Calculations on ordered Mo0.75W0.25O3 (Cm, No. 8) (at 2 GPa) with r2SCAN yield a lowest optical phonon at the zone centre (negative if imaginary) of -82.77 cm⁻¹, a mean electronic relative permittivity of 5.232 and a long-wavelength refractive index (mean over directions) of 2.288. Calculations on MnNi7 (Fm-3m) (-2.25% biaxial strain in the (001) plane, other dimensions held) with r2SCAN yield a lowest optical phonon at the zone centre (negative if imaginary) of 146.8 cm⁻¹. With PBEsol, we obtain for GaAl2N3 (P4/nmm) (at 20 GPa) a lowest optical phonon at the zone centre (negative if imaginary) of 158.5 cm⁻¹, a mean lattice thermal conductivity at 300 K of 40.76 W/(m K), a lattice thermal conductivity across the c axis at 300 K of 46.71 W/(m K), a lattice thermal conductivity along the c axis at 300 K of 28.85 W/(m K) and a mean lattice thermal conductivity at 300 K with a single isotope of each element of 41.16 W/(m K). With SevenNet-0 (machine-learned potential), we obtain for 2H-gold (+1% uniaxial strain along [11-20], other dimensions held) a lowest optical phonon at the zone centre (negative if imaginary) of 33.36 cm⁻¹. With PET-OMat-S (machine-learned potential), we obtain for As2 Mn2 Sr1 (P-3m1, No. 164) (remark: not the ground state) a lowest optical phonon at the zone centre (negative if imaginary) of 76.61 cm⁻¹. With rev-vdW-DF2, we obtain for L21 ZrRu2Sn (-1% biaxial strain in the (001) plane) a lowest optical phonon at the zone centre (negative if imaginary) of 182.4 cm⁻¹. Calculations on Hf1 Ni2 Si2 (I4/mmm, No. 139) (at 10 GPa) with SevenNet-0 (machine-learned potential) yield a lowest optical phonon at the zone centre (negative if imaginary) of 110.0 cm⁻¹. With PET-OMat-S+D3(BJ) (machine-learned potential), we obtain for In3GaSe2S2 (R3m) (-1.5% uniaxial strain along [11-20]) a lowest optical phonon at the zone centre (negative if imaginary) of 19.65 cm⁻¹. Calculations on Cu2 Hg1 O2 Se2 Sr2 (I4/mmm, No. 139) with MACE-MPA-0 (machine-learned potential) yield a lowest optical phonon at the zone centre (negative if imaginary) of -38.74 cm⁻¹. With r2SCAN, we obtain for Ba3 S9 Sr1 Ta2 (P-3m1, No. 164) a lowest optical phonon at the zone centre (negative if imaginary) of -83.20 cm⁻¹. Calculations on C1 Ge4 Si1 Sn2 (Fmm2, No. 42) with SevenNet-0 (machine-learned potential) (remark: doubtful: it relaxed to a cell whose proportions differ from the given one's by over 8%) yield a lowest optical phonon at the zone centre (negative if imaginary) of 59.40 cm⁻¹. With HSE06, we obtain for BaSrIrNiO6 (F-43m) a lowest optical phonon at the zone centre (negative if imaginary) of -38.70 cm⁻¹. With PBEsol, we obtain for Ge1 N4 Si1 Sn1 (Imma, No. 74) a lowest optical phonon at the zone centre (negative if imaginary) of 98.14 cm⁻¹. With r2SCAN, we obtain for rocksalt indium monoselenide (Fm-3m, No. 225) (+2.25% biaxial strain in the (001) plane, other dimensions held) a lowest optical phonon at the zone centre (negative if imaginary) of 61.73 cm⁻¹. Calculations on Al1 K1 O3 (P4mm, No. 99) with HSE06 yield a lowest optical phonon at the zone centre (negative if imaginary) of 118.5 cm⁻¹. With PBEsol, we obtain for Cl4 Cs2 Rb1 Tl1 (I4/mmm, No. 139) (-2% uniaxial strain along [001]) a lowest optical phonon at the zone centre (negative if imaginary) of -56.44 cm⁻¹. Calculations on Ag2 Au1 Y3 (P-3m1, No. 164) with PET-OMAD-S (machine-learned potential) yield a lowest optical phonon at the zone centre (negative if imaginary) of 46.70 cm⁻¹. With PBEsol, we obtain for boron nitride (BN) (F-43m, No. 216) (-0.5% uniaxial strain along [111]) a lowest optical phonon at the zone centre (negative if imaginary) of 1048 cm⁻¹, a mean lattice thermal conductivity at 300 K of 900.7 W/(m K), a lattice thermal conductivity across the c axis at 300 K of 890.3 W/(m K), a lattice thermal conductivity along the c axis at 300 K of 921.6 W/(m K) and a mean lattice thermal conductivity at 300 K with a single isotope of each element of 1888 W/(m K). Experimentally, unstrained BN (cubic, F-43m) has a thermal conductivity of 6 W/(cm K) (polycrystal) and a thermal conductivity of 6 W/(cm K), or 600 W/(m K) (300 K). With PBEsol, we obtain for Ag1 Pd1 S4 V2 (P-3m1, No. 164) a lowest optical phonon at the zone centre (negative if imaginary) of 41.35 cm⁻¹. Calculations on CrB-type yttrium monosilicide (+3% biaxial strain in the (100) plane) with vdW-DF3-opt2 yield a lowest optical phonon at the zone centre (negative if imaginary) of 142.2 cm⁻¹. Calculations on Al1 H1 O3 Sr2 (I4mm, No. 107) (at 12 GPa) with PBEsol yield a lowest optical phonon at the zone centre (negative if imaginary) of 148.1 cm⁻¹, a mean electronic relative permittivity of 3.963, a long-wavelength refractive index (mean over directions) of 1.991 and a birefringence (extraordinary less ordinary index) of 0.039. Calculations on Au1 Hf5 (P4/mmm, No. 123) with MACE-MPA-0 (machine-learned potential) yield a lowest optical phonon at the zone centre (negative if imaginary) of 52.31 cm⁻¹. With MACE-MPA-0 (machine-learned potential), we obtain for Co1 Mn4 Pd1 (P4/mmm, No. 123) a lowest optical phonon at the zone centre (negative if imaginary) of 97.26 cm⁻¹. With SevenNet-0 (machine-learned potential), we obtain for Al1 Mo1 Ni2 (P63/mmc, No. 194) a lowest optical phonon at the zone centre (negative if imaginary) of 79.17 cm⁻¹.